{"formula": "W3MoO12", "sg": "I4mm", "case": "+1% biaxial strain in the (110) plane", "xc": "PBEsol", "remark": "doubtful", "mean electron effective mass [m_e]": 0.23}
{"formula": "Cs2TlAlCl6", "sg": "Fm-3m", "case": "+0.75% biaxial strain in the (111) plane", "xc": "r2SCAN", "remark": "doubtful", "mean electron effective mass [m_e]": 0.46}
{"formula": "hexagonal tungsten trioxide", "sg": "P6/mmm, #191", "case": "+2% (11-20) biaxial strain", "xc": "LAK", "mean electron effective mass [m_e]": 0.31, "expt.": "unstrained WO3 (P21/c): electron mass = 0.9 m_e (298 K, approximate value)"}
{"formula": "Mg3Hg2S5", "sg": "I-4m2", "case": "on the lattice of Mg3Hg2Se5", "xc": "PBEsol", "mean electron effective mass [m_e]": 0.15}
{"formula": "cesium orthovanadate", "sg": "Imm2, #44", "xc": "PBEsol", "mean electron effective mass [m_e]": 0.67}
{"formula": "ZnCaO2", "sg": "Pmmn, #59", "xc": "optB88-vdW", "mean electron effective mass [m_e]": 0.31}
{"formula": "C4H10N2O2", "sg": "Pnma, #62", "case": "+0.8% (100) biaxial strain", "xc": "r2SCAN+D3(BJ)", "mean electron effective mass [m_e]": 2.23}
{"formula": "Zr3Sr2O8", "sg": "C2/m, #12", "xc": "r2SCAN", "mean electron effective mass [m_e]": 1.29}
{"formula": "Li4BaSb2", "sg": "R-3m, #166", "xc": "N12", "remark": "doubtful: the gap is so narrow that the bands may be inverted", "mean electron effective mass [m_e]": 0.33}
{"formula": "ZnCd5SSe5", "sg": "P3m1, #156", "case": "-3% (0001) biaxial strain", "xc": "PBEsol", "mean electron effective mass [m_e]": 0.06}
{"formula": "Se2Te", "sg": "C2", "xc": "GLLB-SC", "mean electron effective mass [m_e]": 0.15}
{"formula": "ZnAg2SiTe4", "sg": "I-4, #82", "xc": "optB88-vdW+U", "mean electron effective mass [m_e]": 0.06}
{"formula": "Mo3WS6Se2", "sg": "Imm2, #44", "xc": "GFN1-xTB (tight binding)", "remark": "doubtful: it relaxed to a cell whose proportions differ from the given one's by over 8%", "mean electron effective mass [m_e]": 0.82}
{"formula": "Zn2HgCdS4", "sg": "I-42m, #121", "xc": "GLLB-SC", "mean electron effective mass [m_e]": 0.15}
{"formula": "sulfur dioxide", "sg": "Aea2, #41", "case": "at 2 GPa", "xc": "rev-vdW-DF2", "mean electron effective mass [m_e]": 1.96}
{"formula": "CH4N2O", "sg": "P21212", "case": "at 0.5 GPa", "xc": "HSE06+D3", "remark": "doubtful: it relaxed to a cell whose proportions differ from the given one's by over 8%", "mean electron effective mass [m_e]": 1.02}
{"formula": "HfPt2Se6", "sg": "C2/m", "xc": "mTASK", "mean electron effective mass [m_e]": 0.73}
{"formula": "AlGaS2Se", "sg": "Cmc21", "case": "+0.8% biaxial strain in the (010) plane", "xc": "mTASK", "remark": "doubtful", "mean electron effective mass [m_e]": 0.46}
{"formula": "C26H8Cl2F14N2O4", "sg": "P-1, #2", "xc": "rVV10", "remark": "doubtful: two programs disagree under rVV10", "mean electron effective mass [m_e]": 2.26}
{"formula": "AgKF2", "sg": "Pmma, #51", "xc": "PBEsol", "mean electron effective mass [m_e]": 0.44}
{"formula": "CoCu2Cl4", "sg": "I-42m, #121", "xc": "r2SCAN", "remark": "doubtful", "mean electron effective mass [m_e]": 4.76}
{"formula": "In3KSb2Te2", "sg": "P-4m2, #115", "xc": "r2SCAN", "mean electron effective mass [m_e]": 0.08}
{"formula": "Ca4SbBr5", "sg": "C2/m, #12", "case": "+3% strain applied along the [010] axis", "xc": "r2SCAN", "mean electron effective mass [m_e]": 0.51}
{"formula": "Nb2La2CaO9", "sg": "I4/mmm, #139", "xc": "PBEsol", "mean electron effective mass [m_e]": 0.41}